Q: What does r²SCAN-D4//PBE0-D3(BJ) give for the gas-phase reaction GaCl2(dmae) → GaCl2 + dmae (dmae: 2-dimethylaminoethoxo) (remark: not checked against measurements)?
A: The bond dissociation enthalpy at 298 K is 421.8 kJ/mol.

Q: What does CCSD(T)//PBE0-D3(BJ) give for the gas-phase reaction Cu(acac)(CNMe) → Cu(acac) + CNMe (CNMe: methyl isocyanide, acac: acetylacetonato)?
A: The bond dissociation enthalpy at 298 K is 174.3 kJ/mol.

Q: What does PBE0-D3(BJ) give for the gas-phase reaction InMe2(Me-amd) → InMe2 + Me-amd (Me-amd: N,N'-dimethylacetamidinato) (remark: not checked against measurements)?
A: The bond dissociation enthalpy at 298 K is 337.3 kJ/mol and the reaction entropy at 298 K and 1 bar is 189 J/(mol K).

Task: estimate the PBE0-D3(BJ) result for the gas-phase reaction Ti(NMe2)2 → Ti(NMe2) + NMe2 (remark: not checked against measurements).
Answer: bond dissociation enthalpy at 298 K 333.1 kJ/mol and reaction entropy at 298 K and 1 bar 174 J/(mol K)

Q: What does ωB97M-V//PBE0-D3(BJ) give for the gas-phase reaction Mo(NtBu)2(OEt)2 → Mo(NtBu)2(OEt) + OEt (remark: not checked against measurements)?
A: The bond dissociation enthalpy at 298 K is 370.9 kJ/mol, the Gibbs energy of reaction at 298 K and 1 bar is 306 kJ/mol, the Gibbs energy of reaction at 500 K and 1 bar is 259 kJ/mol and the Gibbs energy of reaction at 700 K and 1 bar is 213 kJ/mol.

Task: estimate the r²SCAN-D4//PBE0-D3(BJ) result for the gas-phase reaction Be(NMe2)2 → Be(NMe2) + NMe2 (remark: not checked against measurements).
Answer: bond dissociation enthalpy at 298 K 390.6 kJ/mol

Q: What does CCSD(T)//PBE0-D3(BJ) give for the gas-phase reaction GeEtCl3 → GeCl3 + Et?
A: The bond dissociation enthalpy at 298 K is 328.8 kJ/mol.

Q: What does PBE0-D3(BJ) give for the gas-phase reaction Y(nacnac)3 → Y(nacnac)2 + nacnac (nacnac: N,N'-dimethyl-2,4-pentanediiminato) (remark: not checked against measurements; the functionals disagree widely)?
A: The bond dissociation enthalpy at 298 K is 429.0 kJ/mol and the reaction entropy at 298 K and 1 bar is 234 J/(mol K).

Q: What does ωB97M-V//PBE0-D3(BJ) give for the gas-phase reaction Sc(NiPr2)3 → Sc(NiPr2)2 + NiPr2 (remark: not checked against measurements)?
A: The bond dissociation enthalpy at 298 K is 380.8 kJ/mol, the Gibbs energy of reaction at 298 K and 1 bar is 311 kJ/mol, the Gibbs energy of reaction at 500 K and 1 bar is 264 kJ/mol and the Gibbs energy of reaction at 700 K and 1 bar is 218 kJ/mol.

Task: estimate the ωB97M(2)//PBE0-D3(BJ) result for the gas-phase reaction Si(OMe)4 → Si(OMe)3 + OMe (remark: not checked against measurements).
Answer: bond dissociation enthalpy at 298 K 519.8 kJ/mol

Q: What does r²SCAN-D4//PBE0-D3(BJ) give for the gas-phase reaction CdF → Cd + F?
A: The bond dissociation enthalpy at 298 K is 269.4 kJ/mol.

Task: estimate the CCSD(T)//PBE0-D3(BJ) result for the gas-phase reaction SiMe3Cl → SiMe2Cl + Me.
Answer: bond dissociation enthalpy at 298 K 387.4 kJ/mol